η-O₃U, (100) facet, 13.0 Å film
functional: r²SCAN+rVV10
surface energy σ: 0.98 J/m²